gas-phase proton-transfer reaction HfI4 + PH3 → Hf(PH2)I3 + HI | ωB97X-D3(BJ) | Hf–I bond distance (reacting bond, first reactant): 2.64 Å | Mayer bond order of the reacting Hf-I bond in the first reactant: 1.26 | Hirshfeld partial charge on the Hf atom of the first reactant: 0.39 e | H–P bond length (reacting bond, second reactant): 1.42 Å | Mayer's bond order for the reacting hydrogen-phosphorus bond in the second-listed reactant: 0.98